Calculated properties

Calculations on an O atom (bonded to 2 In and 2 Zn; 3.73 Å from the defect) at interstitial H (charge -1; as a hydroxyl; nearest metals In at 2.6 Å, Zn at 2.6 Å, Ga at 3.0 Å, Ga at 3.0 Å and Ga at 3.1 Å) in amorphous InGaZnO4 of low density (5.24 g/cm³) with HSE06 on r2SCAN geometries (remark: such values missed their lab check; a learned potential made the glass; metals trap two of the electrons, and in HSE06 such forms are almost never as stable as charge +1) yield a ¹⁷O quadrupole coupling constant (C_Q) of -3.81 MHz.